Calculated properties

amorphous In-Ga-Zn oxide (In:Ga:Zn = 2:1:3), O atom (bonded to 2 In and 2 Zn at 1.91 to 2.25 Å), defect-free, quenched sample 3; LAK on r²SCAN geometries (remark: such values missed their lab check; a learned potential made the glass); nuclear quadrupole coupling constant C_Q of ¹⁷O -1.60 MHz
a-In-Zn-O (cation ratio In:Zn = 5:1), O atom (bonded to 3 In and 1 Zn at 1.94 to 2.27 Å), defect-free, quenched sample 7; r²SCAN with semicore states (remark: such values missed their lab check; a learned potential made the glass); nuclear quadrupole coupling constant C_Q of ¹⁷O -2.92 MHz
a-In-Ga-O (cation ratio In:Ga = 2:1), O atom (bonded to 3 In; 3.08 Å from the defect) at interstitial H (charge -1; as H on metal; nearest metals Ga at 1.7 Å, In at 1.9 Å, Ga at 3.0 Å, In at 3.2 Å and In at 3.4 Å); LAK on r²SCAN geometries (remark: such values missed their lab check; a learned potential made the glass; the structure isn't a minimum in HSE06; usually not the lowest form at this charge); nuclear quadrupole coupling constant C_Q of ¹⁷O 5.00 MHz
a-InGaZnO (In:Ga:Zn = 1:4:1), O atom (bonded to 1 In and 2 Ga at 1.84 to 2.12 Å), defect-free, quenched sample 5; r²SCAN with semicore states (remark: such values missed their lab check; a learned potential made the glass); nuclear quadrupole coupling constant C_Q of ¹⁷O 5.73 MHz
a-In-Ga-O (cation ratio In:Ga = 1:1), O atom (bonded to 3 In and 1 Ga; 3.43 Å from the defect) at interstitial H (charge +1; as a hydroxyl; nearest metals In at 2.7 Å, In at 2.7 Å, In at 2.8 Å, Ga at 3.0 Å and Ga at 3.4 Å); LAK on r²SCAN geometries (remark: such values missed their lab check; a learned potential made the glass; the sign means little, as η is near 1); nuclear quadrupole coupling constant C_Q of ¹⁷O -2.55 MHz
amorphous InGaZnO4 (cooled at 270 K/ps), O atom (bonded to 1 In, 1 Ga and 2 Zn; 3.76 Å from the defect) at interstitial H (charge +1; as a hydroxyl; nearest metals Ga at 2.4 Å, Zn at 2.5 Å, Ga at 3.2 Å, Ga at 3.3 Å and In at 3.4 Å); LAK on r²SCAN geometries (remark: such values missed their lab check; a learned potential made the glass); nuclear quadrupole coupling constant C_Q of ¹⁷O 2.36 MHz
a-InGaZnO (In:Ga:Zn = 1:2:1), O atom (bonded to 1 Ga and 3 Zn; 2.82 Å from the defect) at interstitial H (charge +1; as a hydroxyl; nearest metals In at 2.6 Å, Zn at 2.7 Å, In at 2.8 Å, Zn at 2.9 Å and In at 3.0 Å); r²SCAN (remark: such values missed their lab check; a learned potential made the glass); nuclear quadrupole coupling constant C_Q of ¹⁷O 2.07 MHz; asymmetry parameter η of the electric field gradient tensor 0.89
a-In-Ga-O (cation ratio In:Ga = 3:1), O atom (bonded to 2 In and 1 Ga; 3.92 Å from the defect) at interstitial H (charge -1; as a hydroxyl; nearest metals In at 2.5 Å, In at 2.5 Å, In at 2.8 Å, In at 3.0 Å and In at 3.3 Å); HSE06 on r²SCAN geometries (remark: such values missed their lab check; a learned potential made the glass; it may ionize in a larger cell; metals trap two of the electrons, and in HSE06 such forms are almost never as stable as charge +1; includes a lasting rearrangement of the glass); nuclear quadrupole coupling constant C_Q of ¹⁷O 4.76 MHz
a-Ga-Zn-O (cation ratio Ga:Zn = 1:5), O atom (bonded to 5 Zn at 1.96 to 2.37 Å), defect-free, quenched sample 6; r²SCAN with semicore states (remark: such values missed their lab check; a learned potential made the glass); nuclear quadrupole coupling constant C_Q of ¹⁷O -2.64 MHz
a-Ga-Zn-O (cation ratio Ga:Zn = 5:1), O atom (bonded to 3 Ga; 2.39 Å from the defect) at interstitial H (charge +1; as a hydroxyl; nearest metals Ga at 2.4 Å, Ga at 2.5 Å, Ga at 2.9 Å, Ga at 3.0 Å and Ga at 3.0 Å); r²SCAN (remark: such values missed their lab check; a learned potential made the glass); nuclear quadrupole coupling constant C_Q of ¹⁷O -3.76 MHz; asymmetry parameter η of the electric field gradient tensor 0.65
a-InGaZnO (In:Ga:Zn = 3:2:1), O atom (bonded to 1 In, 1 Ga and 1 Zn; 3.19 Å from the defect) at an O vacancy (charge 0; the missing O was bonded to 4 In; nearest metals In at 1.7 Å, In at 2.1 Å, In at 2.1 Å, In at 2.3 Å and Ga at 3.3 Å); LAK on r²SCAN geometries (remark: such values missed their lab check; a learned potential made the glass); nuclear quadrupole coupling constant C_Q of ¹⁷O 3.84 MHz
a-In-Ga-O (cation ratio In:Ga = 1:2), O atom (bonded to 2 In and 2 Ga; 2.78 Å from the defect) at interstitial H (charge -1; as H on metal; nearest metals Ga at 1.8 Å, In at 2.0 Å, In at 2.7 Å, Ga at 3.2 Å and In at 3.4 Å); LAK on r²SCAN geometries (remark: such values missed their lab check; a learned potential made the glass; usually not the lowest form at this charge); nuclear quadrupole coupling constant C_Q of ¹⁷O -1.81 MHz